First-principles data

DFT-r2SCAN predicts that Tl2SrPu3O12 (space group C2/m) has a Pu–O nearest-neighbor distance of 1.80 Å, a Tl–O nearest-neighbor distance of 2.68 Å and a Sr–O nearest-neighbor distance of 2.80 Å. r2SCAN+U gives Zn2Cr2O7 (space group Cm) a fully spin-polarised energy range at the top of the valence band of 1.16 eV and an opposite-spin conduction band edge above the CBM of 0.19 eV. r2SCAN+rVV10 gives ZrTeSeS (space group P2_1/m) an average Bader volume of Zr of 13.2 Å3, an average Bader volume of Te of 33.7 Å3, an average Bader volume of Se of 27.4 Å3 and an average Bader volume of S of 23.8 Å3. r2SCAN+rVV10 gives CaLa4Bi5 (space group Immm) an unscreened free-carrier plasma energy ħω_p of 2.21 eV, a lowest of the three principal unscreened plasma energies of 1.87 eV, a lowest plasmon energy of 12.24 eV, a total solar absorptance of an opaque surface of 63 %, a luminous transmittance T_lum for a 10 nm thin film of 46 % and a width of the hyperbolic frequency range of 0.00 eV. DFT-r2SCAN gives Mg8RuAu2 (space group Immm) an average Bader volume of Mg of 7.1 Å3, an average Bader volume of Ru of 56.1 Å3 and an average Bader volume of Au of 46.4 Å3. r2SCAN+U gives delafossite AgCrO2 (space group R-3m) an average Bader volume of Ag of 17.9 Å3, an average Bader volume of Cr of 7.7 Å3 and an average Bader volume of O of 11.2 Å3. DFT-r2SCAN gives MgHf2ZrN4 (space group Imma) a luminous transmittance T_lum for a 10 nm thin film of 77 %, a width of the hyperbolic frequency range of 0.00 eV and an absorptive part ε_2 of the interband dielectric function averaged from 800 to 2500 nm of 5.8. DFT-r2SCAN predicts that MgZn7O8 (space group Cm) has an average QTAIM charge of Mg of 1.74 e, an average QTAIM charge of Zn of 1.28 e and an average QTAIM charge of O of -1.34 e.